First-principles data

We ran r2SCAN meta-GGA on Ti2MnC2H (P4/nmm, No. 129) and found that its largest site-resolved magnetic moment is 3.03 Bohr magnetons, its saturation magnetization is 0.72 T, its magnitude of the spin polarization at the Fermi level is 30 % and its lowest energy among non-FM spin configurations, referenced to FM is 25 meV per magnetic atom.
When CaNiMoO4(O2) (P-1) is calculated with r2SCAN+U, the largest site-resolved magnetic moment is 1.65 Bohr magnetons, the saturation magnetization is 0.00 T and the lowest energy among non-FM spin configurations, referenced to FM is -23 meV per magnetic atom.
When Au2NiO4Zr (Pm, No. 6) is calculated with r2SCAN+U (remark: the magnetic order is undecided), the largest site-resolved magnetic moment is 1.64 Bohr magnetons, the saturation magnetization is 0.17 T, the magnitude of the spin polarization at the Fermi level is 47 % and the lowest energy among non-FM spin configurations, referenced to FM is 0.0 meV per magnetic atom.
We ran r2SCAN+U on Cs2FeNiO4 (P-1, No. 2) and found that its largest site-resolved magnetic moment is 3.62 Bohr magnetons, its saturation magnetization is 0.00 T and its lowest energy among non-FM spin configurations, referenced to FM is -358 meV per magnetic atom.
When Fe2O5V (Cmc2_1, No. 36) is calculated with r2SCAN+U, the largest site-resolved magnetic moment is 3.91 Bohr magnetons, the saturation magnetization is 0.00 T and the lowest energy among non-FM spin configurations, referenced to FM is -97 meV per magnetic atom.
We ran r2SCAN meta-GGA on Co2Ge2Mn (P-3m1, No. 164) and found that its largest site-resolved magnetic moment is 3.35 Bohr magnetons, its saturation magnetization is 0.00 T, its magnitude of the spin polarization at the Fermi level is 0.00 % and its lowest energy among non-FM spin configurations, referenced to FM is -31 meV per magnetic atom.
We ran r2SCAN+U on FeHfNiO5 (Cc, No. 9) and found that its largest site-resolved magnetic moment is 3.41 Bohr magnetons, its saturation magnetization is 0.00 T and its lowest energy among non-FM spin configurations, referenced to FM is -28 meV per magnetic atom.
When Cu2MgCdO4 (C2/m) is calculated with r2SCAN meta-GGA, the largest site-resolved magnetic moment is 0.63 Bohr magnetons, the saturation magnetization is 0.00 T and the lowest energy among non-FM spin configurations, referenced to FM is -13 meV per magnetic atom.
We ran r2SCAN meta-GGA on Fe4N (R-3m, No. 166) (remark: the magnetic order is undecided) and found that its largest site-resolved magnetic moment is 2.95 Bohr magnetons, its saturation magnetization is 2.37 T, its magnitude of the spin polarization at the Fermi level is 34 % and its lowest energy among non-FM spin configurations, referenced to FM is 1 meV per magnetic atom. Measurements on Fe4N (Pm-3m) find a saturation magnetisation of 1.74 T (298 K). Measurements on Fe4N (γ', Pm-3m) find an ordered moment of 2.01 μB (for Fe, Fe(II) face-centre site, neutron or hyperfine field).
We ran r2SCAN+U+rVV10 on MnO6SnV (P2/c, No. 13) (remark: the magnetic order is undecided) and found that its largest site-resolved magnetic moment is 3.98 Bohr magnetons, its saturation magnetization is 0.50 T and its lowest energy among non-FM spin configurations, referenced to FM is 1 meV per magnetic atom.
We ran HSE06 hybrid DFT on Co2Mn6MoNi6O24 (P-3, No. 147) (remark: the magnetic order is undecided) and found that its largest site-resolved magnetic moment is 2.55 Bohr magnetons, its saturation magnetization is 0.19 T and its lowest energy among non-FM spin configurations, referenced to FM is -59 meV per magnetic atom.
When MnFe3 (Fm-3m) is calculated with r2SCAN meta-GGA, the largest site-resolved magnetic moment is 3.46 Bohr magnetons, the saturation magnetization is 2.72 T, the magnitude of the spin polarization at the Fermi level is 69 % and the lowest energy among non-FM spin configurations, referenced to FM is 65 meV per magnetic atom.